Mn2V3O8 (C2/m), (100) surface, slab: large
functional: RPBE
H2O adsorption energy (RPBE): -0.58 eV
NH3 adsorption energy (RPBE): -0.75 eV
E_ads(H2O) − E_ads(NH3) (RPBE): 0.17 eV